| Formula | Case | Method | Remark | Heat of solution relative to bulk Mo [eV] | Dissolution energy with respect to a free Mo atom [eV] |
|---|---|---|---|---|---|
| interstitially incorporated Mo in amorphous Si4O5N2 | charge state +1, E_F at midgap, averaged over the lowest-energy site of each cell | r2SCAN+rVV10 on r2SCAN geometries | not checked against measurements; a learned potential made the glass | 3.45 | -2.53 |